Simulation summary

- LaNiIn4 (space group Cmcm): r2SCAN meta-GGA phonon-limited resistivity at 300 K along the best direction 16.98 μΩ cm